RPBE//rev-vdW-DF2 predicts that the (110) surface of TiSi in Pnma (outer planes as cut: Ti/Si/Si/Ti at depths of 0.0/0.4/0.7/1.1 Å, axes: 6.5 × 3.6 × 5.0 Å) (remark: not checked against measurements) has a work function of 3.94 eV.
transition-state theory on optB88-vdW//r2SCAN+rVV10 gives the reaction MoCl5 → MoCl4* + Cl* at a full inhibitor layer of 1,2-ethanedithiol (bound by ethanedithiol → C2H4* + 2 S* + H2; 2.0 per nm²) on clean (110) surface of tungsten (1.48 nm² cell, gas at 10 Pa) (remark: not checked against measurements; from a constrained structure, not a true saddle; the inhibitors move aside, over an unknown barrier; with estimated vibrations) a log10 of the reverse rate constant in s⁻¹ (400 °C) of 6.6 and a log10 of the reaction probability per collision (400 °C) of -0.5.
DFT (r2SCAN) predicts that Bi substituting for Cu at an extrinsic stacking fault (ESF) on (111) in Cu in #225 (remark: this method missed its lab check) has a change in the fault energy per 1% of sites (estimated for a dilute random solution) of -11.3 mJ/m².
DFT (r2SCAN) gives NiGa$_{5}$ in #140 (r2SCAN structure) a product ρλ of resistivity and mean free path (constant mean free path, along a) of 28.0 ×10⁻¹⁶ Ω m², a product ρλ of resistivity and mean free path (constant mean free path, along c) of 10.8 ×10⁻¹⁶ Ω m² and a product ρλ of resistivity and mean free path (constant mean free path, from the conductivity's mean over directions) of 18.3 ×10⁻¹⁶ Ω m².
LAK on r2SCAN geometries gives an O atom (bonded to 2 Ga and 1 Zn; 3.43 Å from the defect) at interstitial H (charge -1; as a hydroxyl; nearest metals Ga at 2.4 Å, Zn at 2.5 Å, Ga at 2.6 Å, Zn at 2.6 Å and Zn at 3.0 Å) in a-InGaZnO$_{4}$ at a low density of 5.24 g/cm³ (remark: such values missed their lab check; a learned potential made the glass; metals trap two of the electrons, and in HSE06 such forms are almost never as stable as charge +1; includes a lasting rearrangement of the glass) a quadrupole coupling C_Q of ¹⁷O of -3.75 MHz.
rev-vdW-DF2 predicts that the reaction SiCl* + H* → HCl* + Si* on Si-terminated C49-TiSi2(021) (axes a < c < b) (remark: not checked against measurements) has a reaction energy (each species adsorbed separately) of 1.49 eV.
B2GP-PLYP-D3(BJ)//ωB97X-D3(BJ) gives gaseous MoMe (name: methylmolybdenum) (remark: not checked against measurements; spin-contaminated) a vertical electron affinity of 0.43 eV, an adiabatic electron affinity of 0.45 eV and an anion vertical detachment energy of 0.44 eV.
scalar-relativistic MP2 predicts that an isolated system of one neutral hydrogen atom and one neutral molybdenum atom (lowest electronic state found, classical scattering by the repulsive part of the potential, by centre-of-mass energy) (remark: not checked against measurements) has a momentum-transfer cross section (at 100 eV) of 1.09 Å², a momentum-transfer cross section (at 300 eV) of 0.512 Å², a momentum-transfer cross section (at 1000 eV) of 0.172 Å² and a momentum-transfer cross section (at 3000 eV) of 0.0543 Å².
r2SCAN ΔSCF on HSE06 geometries predicts that a C atom (bonded to 1 C at 1.67 Å and 3 Si at 1.93 to 1.94 Å; bonded to the added C; 5.9 Å into the 4H-SiC from the interface at the C face (000-1) of 4H-SiC) at C on Si's site (charge 0; 6.4 Å into the 4H-SiC from the interface at the C face (000-1) of 4H-SiC) in a stack of SiO$_{2}$ on polar 4H-SiC surfaces (remark: atoms' shifts narrowly missed their lab check; one small model of the interface) has a core-level C 1s binding-energy shift (relative to the mean line inside the 4H-SiC without the defect) of 0.66 eV.
DFT-PBEsol predicts that nitrogen atoms inserted at random interstitial positions in RhAl in #221 (6.1 per 100 lattice sites) (remark: a cell changed shape, which a film might not allow; not fully relaxed) has a typical distance from N to the nearest N of 3.59 Å, a typical distance from N to the nearest Al of 1.84 Å, a typical distance from N to the nearest Rh of 2.11 Å, a typical distance from Al to the nearest Al of 2.90 Å, a typical distance from Al to the nearest Rh of 2.52 Å and a typical distance from Rh to the nearest Rh of 2.92 Å.
DFT (r2SCAN) gives hydrogen-occupied oxygen vacancy (one H) in a-In-Ga-Zn-O, metal atomic ratio In:Ga:Zn = 2:3:1 (mean over sites, Fermi level at the conduction band minimum, against ½O2 and ½H2) (remark: a learned potential made the glass; not checked against measurements; some of its traps are shallow in r2SCAN, and may ionise in a larger cell) a formation energy (charge -1) of 4.82 eV.
r2SCAN+rVV10//rev-vdW-DF2 gives fluorine transfer from adsorbed Ta(NH$_{3}$)F$_{4}$ to the N-terminated ε-TaN(10$\bar{1}$1) surface to form adsorbed Ta(NH$_{3}$)F$_{3}$ (remark: this method puts whole depositions too far uphill) a reaction energy (each species adsorbed separately) of -0.49 eV.
DFT (r2SCAN) gives a Zn atom (bonded to 4 O; 3.75 Å from the defect) at an O vacancy (charge +2; the missing O was bonded to 1 In and 2 Zn; nearest metals In at 2.3 Å, Zn at 2.6 Å, Zn at 2.9 Å, Zn at 2.9 Å and Zn at 3.1 Å) in amorphous phase of In-Ga-Zn-O with 1:3:6 cation stoichiometry (remark: not checked against measurements; a learned potential made the glass; without the cell's charged background, about 0.2 eV higher per unit of positive charge; with the core hole its sign may differ) an initial-state Zn 1s binding-energy shift (relative to its element's mean in the defect-free film) of -0.03 eV and an initial-state Zn 1s binding-energy shift (relative to the same atom without the defect) of 0.10 eV.
B2GP-PLYP-D3(BJ)//ωB97X-D3(BJ) predicts that the gas-phase ion-pair formation e⁻ + Si(NH2)(OMe)2 → Si(OMe)2⁺ + NH2⁻ + e⁻ (remark: not checked against measurements) has a thermochemical threshold energy at 0 K of 10.22 eV.
B2GP-PLYP-D3(BJ)//ωB97X-D3(BJ) predicts that the gas-phase dissociative ionization e⁻ + Si(nPr)Cl2 → SiCl2⁺ + nPr + 2 e⁻ (remark: not checked against measurements) has a thermochemical threshold energy at 0 K of 11.44 eV.
PBEsol ΔSCF on r2SCAN+rVV10 geometries predicts that a surface Zr atom (bonded to 6 O, and to O of the adsorbate; 1.3 Å below the adsorbate-free surface's top heavy atom; one of 2 alike) beside reacted HCOOH (split into CHO2 (on Zr) and H (on O)) on bare monoclinic ZrO2(-111) (coverage 0.75 per nm²) (remark: its lab check passed, but had no case like this; its calibration, in a metal, may not carry over; other products may be lower; less sure for a transition metal in a compound) has a core-level Zr 3d5/2 binding energy (from the vacuum level of the adsorbate-free surface, calibrated to one measured line) of 186.50 eV.
rev-vdW-DF2//r2SCAN+rVV10 gives the etch step (*Si)2SiBr2 + Br(g) → (*Si)SiBr3 + *Si• (Br• breaking the Si-Si back bond; once the site has reacted with 1 Br2) on (2×1) Si(100) with Br on every dimer atom, one each (1.18 nm² cell) (remark: not checked against measurements; includes the strain of a crowded layer; one ligand starts as a bridge to another atom; other bonds change too; without the halogen atom's spin-orbit coupling) a reaction energy (from the separated reactants to the product) of -0.72 eV.
r2SCAN with HSE06 band edges gives Sb incorporated on the Si sublattice in 3C-SiC in #216 (with the pure elements as reservoirs) (remark: not checked against measurements) a formation energy with Fermi level in mid gap of 3.12 eV and a most stable charge with Fermi level in mid gap of 1 e.
DFT (r2SCAN) gives C on O's site next to interstitial H in α-Al2O3 in R-3c (charge +1) (remark: such values missed their lab check, which had only other elements) an initial-state Al 2p binding-energy shift from the perfect crystal (one atom 4.6 Å from the defect's centre) of 0.55 eV.
DFT (r2SCAN) gives an In atom (bonded to 5 O; to 6 O without the defect; 2.95 Å from the defect) at interstitial H (charge +1; as a hydroxyl; nearest metals Ga at 2.5 Å, In at 2.7 Å, In at 3.0 Å, In at 3.3 Å and Zn at 3.5 Å) in amorphous phase of In-Ga-Zn-O with 2:1:1 cation stoichiometry (remark: not checked against measurements; a learned potential made the glass; without the cell's charged background, about 0.2 eV higher per unit of positive charge; with the core hole its sign may differ) an initial-state In 1s binding-energy shift (relative to its element's mean in the defect-free film) of -0.23 eV and an initial-state In 1s binding-energy shift (relative to the same atom without the defect) of 0.28 eV.
LC-ωPBE-D3(BJ)/SMD//B3LYP-D4 with no outer waters predicts that the aqueous conversion of [Co(C2O4)(OH)(H2O)3]⁻ (octahedral, quartet, ligand bound by 2 carboxyl O) to [Co(C2O4)(OH)(H2O)2]⁻ (trigonal bipyramidal, quartet, ligand bound by 2 carboxyl O) (balanced by liquid water; ligand, in any protonation state: oxalate) (remark: not checked against measurements) has a standard Gibbs energy change at 25 °C of 0.5 kJ/mol.
ωB97M-V//ωB97X-D3(BJ) predicts that the gas-phase dissociative electron attachment e⁻ + AlPhCl2 → AlPhCl + Cl⁻ (remark: not checked against measurements) has a thermochemical threshold energy at 0 K of 1.63 eV.
ωB97M-V/SMD//B3LYP-D4 predicts that the cleavage of the Si-O bond in the hydrogen silsesquioxane model cluster SiH(OH)$_{2}$-OSiH$_{3}$ by aqueous OH⁻ (3 further explicit waters, etchant at 1 mol/L, associative path) (remark: this method missed its lab check; the change with temperature is unreliable) has a Gibbs energy barrier at 80 °C (largest rise from the reactants or any minimum reached first) of 52.1 kJ/mol and a log10 of the Eyring rate per bond in s⁻¹ (80 °C, 1 mol/L of etchant) of 5.2.
transition-state theory on rev-vdW-DF2//r2SCAN+rVV10 gives the reaction MoOCl4 → MoOCl3* + Cl* at a full inhibitor layer of trimethoxy(propyl)silane (bound by Si(nPr)(OMe)3 → SiC5H13O2* + CH2O* + ½ H2; 2.0 per nm²), less one molecule per cell, on clean (110) surface of molybdenum (1.54 nm² cell, gas at 10 Pa) (remark: not checked against measurements; an upper limit; with estimated vibrations) a log10 of the reaction probability per collision (400 °C) of 0.0.